DFT results

Formula	Symmetry	Theory	Remark	Result
Na3B3O4(OH)4	Cc	r²SCAN	signs depend on the cell's orientation	e11 -0.45 C m⁻²; e12 -0.16 C m⁻²; e13 -0.44 C m⁻²; e15 -0.07 C m⁻²; e24 0.01 C m⁻²; e26 -0.18 C m⁻²
koechlinite (Bi2MoO6)	-	r²SCAN	signs depend on the cell's orientation	e15 2.63 C m⁻²; e24 -0.09 C m⁻²; e31 1.86 C m⁻²; e32 0.98 C m⁻²; e33 3.07 C m⁻²
Sr2SnSeS3	Ama2	r2SCAN+rVV10 and r2SCAN	signs depend on the cell's orientation	e15 -0.50 C m⁻²; e24 0.31 C m⁻²; e31 -0.31 C m⁻²; e32 0.10 C m⁻²; e33 0.20 C m⁻²
BaDyFe4O7	P1	r2SCAN+U and HSE06	signs depend on the cell's orientation	e11 -0.20 C m⁻²; e12 0.16 C m⁻²; e13 0.56 C m⁻²; e14 -0.70 C m⁻²; e15 0.58 C m⁻²; e16 -0.01 C m⁻²
suolunite (Ca2Si2O5(OH)2·H2O)	-	r²SCAN	signs depend on the cell's orientation	e15 -0.12 C m⁻²; e24 -0.11 C m⁻²; e31 -0.25 C m⁻²; e32 -0.32 C m⁻²; e33 -0.82 C m⁻²
Ba2BiInSe5	Cmc21	r2SCAN+rVV10 and r2SCAN	signs depend on the cell's orientation	e15 0.30 C m⁻²; e24 0.14 C m⁻²; e31 0.09 C m⁻²; e32 0.37 C m⁻²; e33 -0.05 C m⁻²
Zn2TeS	Cm	r²SCAN	signs depend on the cell's orientation	e11 0.01 C m⁻²; e12 0.03 C m⁻²; e13 0.04 C m⁻²; e15 0.00 C m⁻²; e24 0.04 C m⁻²; e26 0.02 C m⁻²
RhSi3P3	P2_1	r²SCAN	signs depend on the cell's orientation	e34 -0.01 C m⁻²; e36 -0.06 C m⁻²
MnHf(AsO4)2	I-4m2	r2SCAN+U and HSE06	signs depend on the cell's orientation	e15 0.38 C m⁻²; e31 0.18 C m⁻²
Ba6Nb2O11	P1	r²SCAN	signs depend on the cell's orientation	e11 0.15 C m⁻²; e12 -0.09 C m⁻²; e13 -0.01 C m⁻²; e14 0.00 C m⁻²; e15 0.03 C m⁻²; e16 0.09 C m⁻²
SnV3O9	Cc	r2SCAN+U and HSE06	signs depend on the cell's orientation	e31 -0.04 C m⁻²; e32 -0.05 C m⁻²; e33 0.04 C m⁻²; e35 0.01 C m⁻²
In4Sn3O12	P1	r²SCAN	signs depend on the cell's orientation	e31 -0.09 C m⁻²; e32 -0.33 C m⁻²; e33 -0.68 C m⁻²; e34 0.42 C m⁻²; e35 0.14 C m⁻²; e36 0.03 C m⁻²